Simulation summary

ordered Ba0.5Ca0.5CdO2 (space group P4/mmm) (fixed SrCaCd2O4 cell) was studied in DFT-PBE, where its density of states within about 0.2 eV of the Fermi energy equals 0.093 states/eV per atom. Ga2AsCl (space group P-6m2) was studied in vdW-DF-C09, where its density of states within about 0.2 eV of the Fermi energy equals 0.230 states/eV per atom. Within DFT-PBE, Hg (space group P6/mmm) (under uniaxial strain of -1.6% in the [0001] direction) (remark: doubtful) is found to have a density of states within about 0.2 eV of the Fermi energy of 0.146 states/eV per atom. Ta2IrAl (space group Pmmm) (on the lattice of Ta2CuAl) was studied in DFT-PBE, where its density of states within about 0.2 eV of the Fermi energy equals 0.626 states/eV per atom.